* Zr₆SbN (R3̄): DFT-r2SCAN mean interband ε2 from 800 to 2500 nm 37
* Rh₂CdIn (Fm3̄m): DFT-r2SCAN interband ε2 (3 eV) 9.6, interband ε2 (5 eV) 9.4
* La₂Sc₃Pt₄ (P2₁/c): DFT-r2SCAN formation energy -1.2 eV per atom
* TaCrPd6 (P4/mmm): DFT-r2SCAN log moment slope with log volume 0.46, hydrostatic bulk modulus 187 GPa